First-principles data

Compound, Case, Theory, Remark, ΔE(free molecule + empty glass → pre-reaction complex) [eV]
"P-doped silica glass (PSG, atomic P/Si = 1/8, Si₃₂P₄O₇₄ supercell)", "reaction P-O + H2 → P-H + H-O of one molecule with one P-O bond, at a representative 1.55 Å P–O bond, attacked P coordinated by 4 O, leaving O by 1 P and 1 Si, P–O–Si angle 145°", PBE0-D3(BJ) on r²SCAN+rVV10 geometries, not checked against measurements; the glass is a bond-switching model, 0.17